DFT results

According to r2SCAN+U ΔSCF, scaled to measurement, SrAl<sub>2</sub>S<sub>4</sub> in I-4, no. 82 has an estimated energy of the first 4f–5d absorption band of Eu²⁺ of 2.84 eV.